Crystal	Space group	Theory	Remark	Top optical phonon [cm-1]
ordered KSe₀.₇₅S₀.₂₅	#156	MACE-MPA-0 (machine-learned potential)	without LO-TO splitting	364